Computed values

r²SCAN run on AlGaS3 in Cc, No. 9 finished: volume per atom = 21.9 A^3/atom